compound & symmetry & case & functional & remark & result \\
\hline
wurtzite GaN & - & F on the N site paired with Li on the Ga site, charge 0 & r2SCAN & such values missed their lab check, which had only other elements & Ga 2p E$_{B}$(defective) − E$_{B}$(pristine) in the initial-state picture for an atom 2.6 Å from the defect centre 0.86 eV; initial-state chemical shift of the Ga 2p binding energy with respect to the defect-free host, averaged over 2 atoms located 2.7 Å from the center of the defect 0.86 eV; initial-state chemical shift of the Ga 2p binding energy with respect to the defect-free host, averaged over 2 atoms located 3.8 Å from the center of the defect -0.37 eV; initial-state chemical shift of the Ga 2p binding energy with respect to the defect-free host, averaged over 2 atoms located 4.0 Å from the center of the defect -0.39 eV \\
zinc-blende GaAs & F$\bar{4}$3m, #216 & Mg on the Ga site paired with Si on the As site, charge 0 & r2SCAN & such values missed their lab check, which had only other elements; one k-point can split like atoms by about 0.3 eV & initial-state chemical shift of the Ga 2p binding energy with respect to the defect-free host, averaged over 3 atoms located 3.0 Å from the center of the defect -0.31 eV; initial-state chemical shift of the Ga 2p binding energy with respect to the defect-free host, averaged over 2 atoms located 4.3 Å from the center of the defect -0.14 eV; initial-state chemical shift of the Ga 2p binding energy with respect to the defect-free host, averaged over 3 atoms located 5.2 Å from the center of the defect -0.03 eV \\